Calculated properties

F4La3LuS4 (Imm2, No. 44)
functional: PBEsol
static relative permittivity: 23.2